Calculated properties

Calculations on HgAl2TeSe3 (P1) with r²SCAN+rVV10 yield an atomic volume of 27.2 Å³/atom.
Calculations on Zn₅MgO₆ (C2/m) with DFT (r2SCAN) yield an atomic volume of 9.7 Å³/atom.